{"formula": "hydroxylated (1̄11) face of monoclinic-phase HfO₂ bearing 2.3 terminal and 2.3 bridging OH groups per square nanometer", "case": "Hf atom (in C2H7HfO3; bonded to 3 O, and to 2 O of the surface) of the adsorbed product of the step O-Hf(OMe)3* + H2O → O-Hf(OH)(OMe)2* + MeOH (earlier: Hf(OMe)4 monomer binds at O-H and loses OMe as MeOH), surface coverage 0.76 nm⁻²", "xc": "PBEsol ΔSCF on r2SCAN+rVV10 geometries", "remark": "its lab check passed, but had no case like this; the product may have lower forms; less sure for a transition metal in a compound", "core-level Hf 4f7/2 binding-energy shift (relative to the substrate's own line) [eV]": 0.17}